crystal & symmetry & system & theory & calculated bandgap [eV] & experiment \\
\hline
NaSbSe$_2$ & C2/c & - & DD-r2SCANH with spin-orbit coupling & 1.18 & NaSbSe2 (Fm-3m): band gap = 1.3 eV (298 K, approximate) \\
tetragonal thallium indium selenide & - & start: r²SCAN & GW (G₀W₀@r2SCAN) & 1.53 & band gap = 1.22 eV (single crystal, 300 K, indirect) \\